Simulation summary

ordered MoGe₀.₅Si₁.₅ (space group P4mm, no. 99) | GGA-PBEsol | enthalpy of formation: -0.50 eV atom⁻¹
SrLaZn2Si2 (space group P-3m1), (11-20) surface, 6.3 Å film | r2SCAN+D4 | WF: 3.62 eV
K₃SiTe₃ (space group C2/m, no. 12), neutral tellurium vacancy defect (7-fold site), 28-atom host supercell, chemical potentials taken from the elemental phases | WC (remark: doubtful: it includes the strain energy of another functional's geometry) | E_f: 1.85 eV
Ti2CGe (space group R-3m), neutral C vacancy, 28-atom cell | HSE | density of states within about 0.4 eV of the Fermi energy: 0.398 states/eV per atom
SrMg₄ (space group I4/m, no. 87), (110) facet, 15.2 Å thick layer | r²SCAN | surface formation energy: 0.68 J/m^2
Cs2PbCl2Br2 (space group I4/mmm) | GGA-PBEsol | atomic volume: 39.9 Å³ per atom
V7Al (space group R-3m), Si substituting for Al, 1 in 4 | GGA-PBEsol | substitutional energy: -0.91 eV
NiO₂F (space group C222₁, no. 20), (110) facet, 7.9 Å thick layer | GGA-PBEsol | ⟨d_NN⟩: 1.569 Å | distance between the top and bottom atomic planes of the slab: 8.945 Å | shortest interatomic distance: 1.242 Å
Be₁₂Au (space group I4/mmm, no. 139) | GGA-PBEsol | density of states within about 0.4 eV of the Fermi energy: 0.234 states/eV per atom
Co₂Cu₅Al (space group Pmm2, no. 25) | BEEF-vdW (remark: doubtful: it includes the strain energy of another functional's geometry) | enthalpy of formation: 0.02 eV atom⁻¹
ZrTi₃N (space group Pm3̄m, no. 221), neutral titanium-on-zirconium antisite defect, 35-atom host supercell, chemical potentials taken from the elemental phases | r2SCAN+SOC (remark: doubtful: it includes the strain energy of another functional's geometry) | E_f: -0.26 eV
As₂S₃ (space group C2, no. 5) | LDA | theoretical electronic band gap: 0.47 eV [experimental value: As2S3 (amorphous): optical gap 2.28 eV (300 K, photon energy where absorption coefficient is 100 cm-1, optical absorption)]
RbCuO₂ (space group Cmcm, no. 63), (100) facet, 4.9 Å thick layer | LDA (remark: doubtful: it includes the strain energy of another functional's geometry) | surface formation energy: 0.24 J/m^2
LaGa₃Al (space group I4mm, no. 107) | LDA | density of states within about 0.2 eV of the Fermi energy: 0.375 states/eV per atom
MoWS₃ (space group Pm, no. 6) | GGA-PBEsol | density of states within about 0.4 eV of the Fermi energy: 0.386 states/eV per atom | E_mix (ref. Mo₂S₃ and W₂S₃, both P21/m): -6.314 meV atom⁻¹
Zr2Co2Sn (space group P4/mbm), (100) surface, 7.1 Å film | r²SCAN | density of states within about 0.2 eV of the Fermi energy: 0.878 states/eV per atom
NaSrTa2O6 (space group Cmmm), neutral O vacancy (site 2 of 3), 30-atom cell | GGA-PBEsol | density of states within about 0.4 eV of the Fermi energy: 0.229 states/eV per atom
Mn4Al3, (001) film, about 10 Å thick ({100} on the underlying cubic axes), with Ga for the outermost Al | GGA-PBEsol | density of states within about 0.2 eV of the Fermi energy: 1.019 states/eV per atom | spin polarization P close to the Fermi level: 22.83 % | maximum local spin moment: 0.998 μ_B
SnGeSTe (space group Pm, no. 6), nanosheet, 1-layer slab | LDA | cleaving energy: 0.60 J/m^2
CoPd₂Ni₉ (space group P4/mmm, no. 123), neutral palladium vacancy defect, 48-site supercell | GGA-PBEsol | density of states within about 0.4 eV of the Fermi energy: 1.431 states/eV per atom | spin polarization P close to the Fermi level: -64.58 % | cell spin magnetic moment: 32.71 μ_B | maximum local spin moment: 1.858 μ_B
CrFeCoGa (space group F4̄3m, no. 216) | PBEsol+DMFT | theoretical electronic band gap: 0.00 eV
Ta₂VC₂, (112̄0) slab, ~9 Å thick, indexed on the ordered crystal's axes, outermost Ta replaced by Hf | r²SCAN | WF: 3.02 eV
YbPdPt₄ (space group Cmmm, no. 65) | SevenNet-0 (machine-learned potential) | Debye temperature (elastic): 226.7 K
Cs₂Ni₃S₄ (space group Fmmm, no. 69), neutral sulfur vacancy defect, 36-atom host supercell, chemical potentials taken from the elemental phases | r²SCAN | E_f: 2.69 eV